Calculated properties

Boltzmann equation in r²SCAN+U, with I's mass set to 35.5 run on SrMnO2I (Cmcm), temperature: 300, mass of: I, mass: 35.5 (remark: without scattering by spins) finished: average lattice thermal conductivity at 300 K (BTE, r2SCAN+U) with the atomic mass of one element changed = 5.23 W m-1 K-1, largest principal value of the r2SCAN+U BTE lattice thermal conductivity tensor at 300 K after mass substitution on one element = 9.30 W m-1 K-1, lattice thermal conductivity along the least conductive direction at 300 K (BTE, r2SCAN+U, atomic mass of one element modified) = 1.49 W m-1 K-1, κ_L,max/κ_L,min at 300 K with the mass of one element modified (r²SCAN+U, BTE) = 6.26, average isotopically pure lattice thermal conductivity at 300 K (BTE, r2SCAN+U, atomic mass of one element modified) = 5.24 W m-1 K-1, r²SCAN+U phonon BTE thermal conductivity in the a direction at 300 K with a modified mass for one atomic species = 4.91 W m-1 K-1
Boltzmann equation in r²SCAN+U, with O's mass set to 27 run on Ni2GeO4 (Fd-3m), temperature: 300, mass of: O, mass: 27.0 (remark: without scattering by spins) finished: average lattice thermal conductivity at 300 K (BTE, r2SCAN+U) with the atomic mass of one element changed = 29.62 W m-1 K-1, largest principal value of the r2SCAN+U BTE lattice thermal conductivity tensor at 300 K after mass substitution on one element = 29.62 W m-1 K-1, lattice thermal conductivity along the least conductive direction at 300 K (BTE, r2SCAN+U, atomic mass of one element modified) = 29.62 W m-1 K-1, κ_L,max/κ_L,min at 300 K with the mass of one element modified (r²SCAN+U, BTE) = 1.00, average isotopically pure lattice thermal conductivity at 300 K (BTE, r2SCAN+U, atomic mass of one element modified) = 30.68 W m-1 K-1, r²SCAN+U phonon BTE thermal conductivity in the a direction at 300 K with a modified mass for one atomic species = 29.62 W m-1 K-1
Boltzmann equation in r²SCAN+U, with Y's mass set to 138.9 run on YMoO₃ (Pnma), temperature: 300, mass of: Y, mass: 138.9 (remark: without scattering by spins) finished: average lattice thermal conductivity at 300 K (BTE, r2SCAN+U) with the atomic mass of one element changed = 1.80 W m-1 K-1, largest principal value of the r2SCAN+U BTE lattice thermal conductivity tensor at 300 K after mass substitution on one element = 1.97 W m-1 K-1, lattice thermal conductivity along the least conductive direction at 300 K (BTE, r2SCAN+U, atomic mass of one element modified) = 1.46 W m-1 K-1, κ_L,max/κ_L,min at 300 K with the mass of one element modified (r²SCAN+U, BTE) = 1.34, average isotopically pure lattice thermal conductivity at 300 K (BTE, r2SCAN+U, atomic mass of one element modified) = 1.82 W m-1 K-1, r²SCAN+U phonon BTE thermal conductivity in the a direction at 300 K with a modified mass for one atomic species = 1.97 W m-1 K-1
Boltzmann equation in r²SCAN+U, with Co's mass set to 24.3 run on tetragonal spinel cobalt manganite, temperature: 300, mass of: Co, mass: 24.3 (remark: without scattering by spins) finished: average lattice thermal conductivity at 300 K (BTE, r2SCAN+U) with the atomic mass of one element changed = 20.31 W m-1 K-1, largest principal value of the r2SCAN+U BTE lattice thermal conductivity tensor at 300 K after mass substitution on one element = 23.28 W m-1 K-1, lattice thermal conductivity along the least conductive direction at 300 K (BTE, r2SCAN+U, atomic mass of one element modified) = 14.37 W m-1 K-1, κ_L,max/κ_L,min at 300 K with the mass of one element modified (r²SCAN+U, BTE) = 1.62, average isotopically pure lattice thermal conductivity at 300 K (BTE, r2SCAN+U, atomic mass of one element modified) = 20.32 W m-1 K-1, r²SCAN+U phonon BTE thermal conductivity in the a direction at 300 K with a modified mass for one atomic species = 23.28 W m-1 K-1
Boltzmann equation in r²SCAN+U, with Ga's mass set to 52 run on spinel manganese gallate, temperature: 300, mass of: Ga, mass: 52.0 (remark: without scattering by spins) finished: average lattice thermal conductivity at 300 K (BTE, r2SCAN+U) with the atomic mass of one element changed = 15.86 W m-1 K-1, largest principal value of the r2SCAN+U BTE lattice thermal conductivity tensor at 300 K after mass substitution on one element = 15.86 W m-1 K-1, lattice thermal conductivity along the least conductive direction at 300 K (BTE, r2SCAN+U, atomic mass of one element modified) = 15.86 W m-1 K-1, κ_L,max/κ_L,min at 300 K with the mass of one element modified (r²SCAN+U, BTE) = 1.00, average isotopically pure lattice thermal conductivity at 300 K (BTE, r2SCAN+U, atomic mass of one element modified) = 15.92 W m-1 K-1, r²SCAN+U phonon BTE thermal conductivity in the a direction at 300 K with a modified mass for one atomic species = 15.86 W m-1 K-1
Boltzmann equation in r²SCAN+U, with Gd's mass set to 55.9 run on GdCuO₂ (R3̄m), temperature: 300, mass of: Gd, mass: 55.9 (remark: without scattering by spins) finished: average lattice thermal conductivity at 300 K (BTE, r2SCAN+U) with the atomic mass of one element changed = 19.18 W m-1 K-1, largest principal value of the r2SCAN+U BTE lattice thermal conductivity tensor at 300 K after mass substitution on one element = 22.72 W m-1 K-1, lattice thermal conductivity along the least conductive direction at 300 K (BTE, r2SCAN+U, atomic mass of one element modified) = 17.41 W m-1 K-1, κ_L,max/κ_L,min at 300 K with the mass of one element modified (r²SCAN+U, BTE) = 1.30, average isotopically pure lattice thermal conductivity at 300 K (BTE, r2SCAN+U, atomic mass of one element modified) = 19.70 W m-1 K-1, r²SCAN+U phonon BTE thermal conductivity in the a direction at 300 K with a modified mass for one atomic species = 17.41 W m-1 K-1
Boltzmann equation in r²SCAN+U, with Lu's mass set to 114.8 run on Lu₂V₂O₇ (P1̄), temperature: 300, mass of: Lu, mass: 114.8 (remark: without scattering by spins) finished: average lattice thermal conductivity at 300 K (BTE, r2SCAN+U) with the atomic mass of one element changed = 6.72 W m-1 K-1, largest principal value of the r2SCAN+U BTE lattice thermal conductivity tensor at 300 K after mass substitution on one element = 7.52 W m-1 K-1, lattice thermal conductivity along the least conductive direction at 300 K (BTE, r2SCAN+U, atomic mass of one element modified) = 6.00 W m-1 K-1, κ_L,max/κ_L,min at 300 K with the mass of one element modified (r²SCAN+U, BTE) = 1.25, average isotopically pure lattice thermal conductivity at 300 K (BTE, r2SCAN+U, atomic mass of one element modified) = 6.73 W m-1 K-1, r²SCAN+U phonon BTE thermal conductivity in the a direction at 300 K with a modified mass for one atomic species = 6.71 W m-1 K-1
Boltzmann equation in r²SCAN+U, with Ta's mass set to 92.9 run on Cu₂Ta₂O₇ (P1̄), temperature: 300, grain: 50, mass of: Ta, mass: 92.9 (remark: without scattering by spins) finished: average lattice thermal conductivity at 300 K (BTE, r2SCAN+U) with the atomic mass of one element changed = 2.21 W m-1 K-1, largest principal value of the r2SCAN+U BTE lattice thermal conductivity tensor at 300 K after mass substitution on one element = 3.09 W m-1 K-1, lattice thermal conductivity along the least conductive direction at 300 K (BTE, r2SCAN+U, atomic mass of one element modified) = 1.62 W m-1 K-1, κ_L,max/κ_L,min at 300 K with the mass of one element modified (r²SCAN+U, BTE) = 1.91, average isotopically pure lattice thermal conductivity at 300 K (BTE, r2SCAN+U, atomic mass of one element modified) = 2.21 W m-1 K-1, r²SCAN+U phonon BTE thermal conductivity in the a direction at 300 K with a modified mass for one atomic species = 2.88 W m-1 K-1